Calculated properties

Crystal, Symmetry, Method, Result
Ba2CuNpS5, Cmc21, r²SCAN+rVV10, "mh* along a 1.5 m_e; m*h,∥c 3.3 m_e"
Sc6GeS4, Cmcm, r²SCAN, ħω_p 2.22 eV; root-mean-square Fermi velocity 2.77 ×10⁵ m/s; ρ0λ product 30.4 ×10⁻¹⁶ Ω m²; smallest intraband plasma frequency 1.78 eV; Drude plasma energy (maximum over directions) 2.46 eV; ρλ product along the best axis 25.2 ×10⁻¹⁶ Ω m²
Y3PtIn3Ge2, P-62m, r²SCAN, dNN(Pt–In) 2.80 angstrom; dNN(In–Ge) 2.82 angstrom; dNN(Y–Pt) 2.98 angstrom
La4RhPt3, Pmm2, r²SCAN, mean net atomic charge of La from Bader analysis 1.45 e; mean net atomic charge of Rh from Bader analysis -1.32 e; mean net atomic charge of Pt from Bader analysis -1.50 e
Au3Al, Pmmn, r²SCAN, Re(ε) at 633 nm -11; absorptive part ε2 of the complex permittivity for 633 nm light 7.1
Ni2RhTe2, P21/m, HSE06, largest absolute integrated magnetization in any Ni atomic sphere 0.74 μ_B; largest absolute integrated magnetization in any Rh atomic sphere 0.27 μ_B
Fr5AuH4, Immm, r²SCAN+rVV10, heat of formation -0.2 eV per atom
Sc4GaN3, P63/mmc, r²SCAN, 2p-projected electron count per N site in the occupied bands 4.2; barycentre of the filled part of the N 2p band referenced to the Fermi energy -3.87 eV
EuGa, C2/m, r²SCAN, mean net atomic charge of Eu from Bader analysis 1.13 e; mean net atomic charge of Ga from Bader analysis -1.13 e
C16H8Br6IS12, P-1, r²SCAN+rVV10, Re(ε) at 633 nm 5.1; absorptive part ε2 of the complex permittivity for 633 nm light 0.18
Y2PtSn, P21/m, r²SCAN, C44 59.0 GPa; C55 37.4 GPa; C66 57.5 GPa; C15 13.5 GPa; C25 -4.1 GPa; C35 -6.6 GPa
Ti4CSb2N, P-3m1, r²SCAN, total DOS at the Fermi energy calculated with SOC 0.49 per eV per atom
Gd2AlGe6, C2/m, r²SCAN, average QTAIM atomic volume of Gd 18.4 Å³; average QTAIM atomic volume of Al 8.2 Å³; average QTAIM atomic volume of Ge 23.2 Å³
La2NiAu3Ga4, P-4m2, r²SCAN, absorptive part of the interband relative permittivity at 3 eV 9.4; absorptive part of the interband relative permittivity at 5 eV 7.5
Cs2KLuAs2, Ibam, r²SCAN+rVV10 shifted to the HSE06 gap, computed absorption onset relative to the band gap 0.12 eV; direct absorption onset at α = 10 μm⁻¹ 2.71 eV; coefficient of direct absorption for 589 nm light 2.2 per μm; ideal PCE at 0.5 μm absorber thickness (direct transitions only) 21.9 %
Sr2YWO6, P21/c, r²SCAN+U, effective hole mass along a direction tilted 11° from the normal to the a–b plane 3.0 m_e; hole effective mass along [010] 4.6 m_e; effective mass of holes at 11° to the a-axis 10 m_e